Calculated properties

a-SiCN:H with 39 at.% H (modeled as Si36N22C28H54), reaction Si-CH3 + H2O → Si-OH + CH4 of one molecule with one Si-CH3 bond, scissile bond of 1.87 Å chosen to give a low-energy transition structure, attacked Si center bearing 2 N and 2 C, departing C bearing 3 H and 1 Si, angled 109°, 110° and 114° from that bond
functional: r2SCAN+rVV10
remark: this method missed its lab check on reaction energies; the glass is a bond-switching model
change in Gibbs free energy for reaction plus byproduct release to the gas at 1 bar per gaseous species and 25 °C: -1.43 eV
change in Gibbs free energy for reaction plus byproduct release to the gas at 1 bar per gaseous species and 400 °C: -1.38 eV
change in Gibbs free energy for reaction plus byproduct release to the gas at 1 bar per gaseous species and 900 °C: -1.29 eV

borophosphosilicate glass with three B and two P to 14 Si (modelled as Si28B6P4O75), reaction P=O + HF → P(F)-OH of one molecule with one P=O bond, at one 1.45 Å bond picked as typical, with the attacked P bonded to O at 1.45, O at 1.57, O at 1.57 and O at 1.58 Å, and the double bond's O to P at 1.45 Å, the 2nd of 2 such
functional: r2SCAN+rVV10
remark: this method missed its lab check on reaction energies; the glass is a bond-switching model
reaction free energy (25 °C, 1 bar of each gas): 0.18 eV
reaction free energy (400 °C, 1 bar of each gas): 0.78 eV
reaction free energy (900 °C, 1 bar of each gas): 1.54 eV

organosilicate glass (SiCOH) with two methyl groups to three Si (modelled as Si27C18O45H54), reaction Si-CH3 + H2S → Si-SH + CH4 of one molecule with one Si-CH3 bond, at one 1.83 Å bond picked for a low transition state, with the attacked Si bonded to 3 O and 1 C, and the leaving C to 3 H and 1 Si at angles of 111°, 111° and 111° to the bond
functional: r2SCAN+rVV10
remark: this method missed its lab check on reaction energies; the glass is a bond-switching model
change in Gibbs free energy for reaction plus byproduct release to the gas at 1 bar per gaseous species and 25 °C: -0.50 eV
change in Gibbs free energy for reaction plus byproduct release to the gas at 1 bar per gaseous species and 400 °C: -0.41 eV
change in Gibbs free energy for reaction plus byproduct release to the gas at 1 bar per gaseous species and 900 °C: -0.27 eV